According to PET-MAD-S 1.6 (machine-learned potential), hexagonal La3CSb (10-10) [P63/mmc] (thickness t = 6.0 Å) has a surface formation energy of 0.56 J m-2.
At the r²SCAN level, orthorhombic Nb4Co5NiAl2 [Amm2] shows a bulk modulus of 219 GPa.
At the HISS level, Ta2Nb2MoP5 [P-6m2] shows a DOS near EF (about ±0.4 eV) of 0.225 states/eV per atom.
According to r²SCAN, the (010) surface of In4NP2As [Cm] (6.0 Å film) has a mean nearest-neighbour (NN) spacing of 2.342 Å, a distance between the top and bottom atomic planes of the slab of 4.863 Å and a separation of the closest pair of atoms of 2.076 Å.
According to GGA-PBEsol, tetragonal RhCoNiAl3 [P4mm] has a DOS near EF (about ±0.2 eV) of 0.448 states/eV per atom, a spin polarization near EF of 11.84 %, a Voigt–Reuss–Hill shear modulus of 95.47 GPa, a Young's modulus (Voigt–Reuss–Hill average) of 245.3 GPa, an elastic modulus C11 of 275.7 GPa and an elastic modulus C12 of 141.3 GPa.
According to BEEF-vdW, orthorhombic BaCu2Te2 (010) [Pnma] (thickness t = 6.6 Å) has a conduction band minimum below the vacuum level of 3.23 eV.
At the vdW-DF2 level, orthorhombic ZrIrSi (100) [Pnma] (thickness t = 6.5 Å) (remark: doubtful: it includes the strain energy of another functional's geometry) shows a surface formation energy of 2.29 J m-2.
At the r2SCAN+SOC level, monoclinic BaCuBiSe3 (010) [P21/m] (thickness t = 8.3 Å) shows a computed lowest direct bandgap of 0.946 eV.
According to r²SCAN, orthorhombic Zn3Ga2Si3N8 [Cmm2] has a cell length a of 6.190 Å, a unit cell dimension b of 6.208 Å and a unit cell dimension c of 8.931 Å.
According to r²SCAN, a nickel-for-niobium substitution (NiNb) in D022 niobium trialuminide (substitution level 1/9) has a ΔE_sub of 1.89 eV.
According to r2SCAN+D3(BJ), BaRh2Cd [Pmmn] has a DOS near EF (about ±0.4 eV) of 0.844 states/eV per atom.
According to r²SCAN, a neutral titanium-on-niobium antisite defect (TiNb) (4-fold site) in monoclinic ZnTiNb2O8 [P2] (calculated in a cell of 24 atoms) has a total spin magnetic moment of the cell of 1 μB.